Compound & Symmetry & System & Method & Remark & Result \\
\hline
FeCoNi & I4mm & Zn substituting for Ni, 11.1% Zn & DFT-PBE & - & DOS within ~0.4 eV of EF 1.029 states/eV per atom; near-EF spin polarization -55.74 %; total spin moment ms of the cell 42.05 Bohr magnetons; largest local spin magnetic moment μ_spin 2.575 Bohr magnetons \\
tetragonal Pt1 Zn1 Zr2 & No. 99 & - & DFT-r2SCAN & - & DOS within ~0.4 eV of EF 0.542 states/eV per atom \\
mitrofanovite Pt₃Te₄ & No. 166 & chlorine atom occupying a tellurium lattice site (ClTe) (site 2 of 2), 1 out of 16 & DFT (LDA) & - & DOS within ~0.4 eV of EF 0.388 states/eV per atom \\
rhombohedral ordered InP₀.₅Sb₀.₅ & No. 160 & silicon atom occupying a phosphorus lattice site (SiP), dopant: Si, 25% & MS2 & - & DOS within ~0.4 eV of EF 0.185 states/eV per atom \\
simple cubic Ge & - & substitutional bismuth (BiGe), 1 out of 32 & LAK & - & DOS within ~0.4 eV of EF 0.442 states/eV per atom \\
rhombohedral C1 N1 Ti2 & No. 166 & zirconium atom occupying a titanium lattice site (ZrTi), dopant: Zr, 12.5% & DFT-PBE & - & DOS within ~0.4 eV of EF 0.324 states/eV per atom \\
cubic Pt3 V1 & No. 221 & neutral interstitial boron atom (Bᵢ), supercell of 32 atoms & DFT-PBE & - & DOS within ~0.4 eV of EF 0.982 states/eV per atom; near-EF spin polarization 74.77 %; total spin moment ms of the cell 11.96 Bohr magnetons; largest local spin magnetic moment μ_spin 1.584 Bohr magnetons \\
orthorhombic Co1 Ni3 Si8 & No. 65 & neutral interstitial silicon (Siᵢ), supercell of 24 atoms & WC & - & DOS within ~0.4 eV of EF 0.289 states/eV per atom \\
orthorhombic B8 Fe1 Mg3 & No. 65 & neutral magnesium-site vacancy (VMg) (site 1 of 2), supercell of 24 atoms & DFT-PBE & - & DOS within ~0.4 eV of EF 0.325 states/eV per atom; near-EF spin polarization -6.79 %; total spin moment ms of the cell 2.406 Bohr magnetons; largest local spin magnetic moment μ_spin 1.722 Bohr magnetons \\
HfMoN2 & P-6m2 & - & revPBE & - & DOS within ~0.4 eV of EF 0.567 states/eV per atom \\
TaMo3S8 & Pmm2 & neutral O interstitial, 24-atom cell & PBE+D3(BJ) & - & DOS within ~0.4 eV of EF 0.218 states/eV per atom \\
cubic Co4 Nb1 Ti1 & No. 216 & neutral titanium-on-niobium antisite defect (TiNb), supercell of 24 atoms & DFT-PBEsol & - & DOS within ~0.4 eV of EF 1.403 states/eV per atom \\
CuO & P42/mmc & N substituting for O, 1 in 16 & WC & - & DOS within ~0.4 eV of EF 0.534 states/eV per atom \\
Sn2Si6C7Ge & P3m1 & neutral Si vacancy (site 1 of 6), 48-atom cell & DFT-r2SCAN & - & DOS within ~0.4 eV of EF 0.172 states/eV per atom \\
hexagonal Ga2 Sr1 & No. 191 & neutral strontium-site vacancy (VSr), supercell of 24 atoms & rev-vdW-DF2 & - & DOS within ~0.4 eV of EF 0.529 states/eV per atom \\
bcc Li & - & substitutional yttrium (YLi), 1 out of 54 & PW91 & - & DOS within ~0.4 eV of EF 0.518 states/eV per atom \\
tetragonal Ga1 Si1 Th1 & No. 119 & neutral silicon-on-gallium antisite defect (SiGa), supercell of 30 atoms & r2SCAN+D3(BJ) & - & DOS within ~0.4 eV of EF 0.604 states/eV per atom \\
NbWMo2S8 & P1 & neutral S vacancy (site 3 of 8), 24-atom cell & PBE+D3(BJ) & doubtful: it relaxed to a cell whose proportions differ from the given one's by over 8% & DOS within ~0.4 eV of EF 0.298 states/eV per atom \\
trigonal C1 Ge1 Si2 & No. 156 & gallium atom occupying a silicon lattice site (GaSi) (next to 4 C), dopant: Ga, 6.25% & DFT-PBE & doubtful & DOS within ~0.4 eV of EF 0.115 states/eV per atom \\
C11b Cr₂Al & No. 139 & lead atom occupying an aluminum lattice site (PbAl), 1 out of 9 & DFT-PBE & - & DOS within ~0.4 eV of EF 0.804 states/eV per atom \\
orthorhombic V1 Zn1 Zr1 & No. 74 & - & DFT-PBE & - & DOS within ~0.4 eV of EF 1.141 states/eV per atom \\
tetragonal C1 Ge2 Si1 & No. 115 & phosphorus atom occupying a silicon lattice site (PSi), 1 out of 8 & rev-vdW-DF2 & - & DOS within ~0.4 eV of EF 0.133 states/eV per atom \\
trigonal N1 Ta1 & No. 164 & neutral interstitial hydrogen atom (Hᵢ), supercell of 36 atoms & DFT-PBEsol & - & DOS within ~0.4 eV of EF 0.258 states/eV per atom \\
trigonal Al3 C4 Si2 Ti3 & No. 156 & neutral aluminum-site vacancy (VAl) (site 2 of 3), supercell of 48 atoms & DFT-PBEsol & - & DOS within ~0.4 eV of EF 0.275 states/eV per atom \\
Ti2CrN3 & P-3m1 & - & DFT-PBE & - & DOS within ~0.4 eV of EF 0.460 states/eV per atom; near-EF spin polarization 5.59 %; largest local spin magnetic moment μ_spin 2.279 Bohr magnetons \\
InBi & F-43m & - & DFT-PBEsol & - & DOS within ~0.4 eV of EF 0.110 states/eV per atom \\
MoReS3Te & P3m1 & Sb substituting for Te, 1 in 4 & optB88-vdW & - & DOS within ~0.4 eV of EF 0.272 states/eV per atom \\
alpha-SnO & No. 129 & indium atom occupying a tin lattice site (InSn), dopant: In, 25% & r2SCAN+D3(BJ) & - & DOS within ~0.4 eV of EF 0.153 states/eV per atom \\
hexagonal ordered Hf₀.₅Zr₀.₅ & No. 187 & - & WC & - & DOS within ~0.4 eV of EF 0.978 states/eV per atom \\
rhombohedral C2 Si1 Ta1 & No. 160 & - & optB88-vdW & - & DOS within ~0.4 eV of EF 0.345 states/eV per atom \\
ZrTi3N4 & Pm-3m & - & DFT-PBEsol & - & DOS within ~0.4 eV of EF 0.405 states/eV per atom \\
trigonal C3 Hf1 Nb1 Ta1 & No. 164 & titanium atom occupying a hafnium lattice site (TiHf), 1 out of 6 & DFT-PBE & - & DOS within ~0.4 eV of EF 0.282 states/eV per atom \\